| Formula | Symmetry | System | Functional | Atomic volume [Å^3/atom] |
|---|---|---|---|---|
| TiVO4 (titanium vanadium oxide) | Cmmm | +0.5% uniaxial strain along [001] | DFT (PBEsol) | 10.0 |
| TaFeGe (tantalum iron germanide) | P-62m | spins alternating (0001) planes | DFT (PBEsol) | 14.0 |